Task: estimate the r²SCAN result for Mo/Si-terminated A15 Mo3Si(100) with one adsorbed H atom per cell (95 Å² surface cell).
Answer: average interfacial Mo-H bond length (added atoms to substrate) 1.90 Å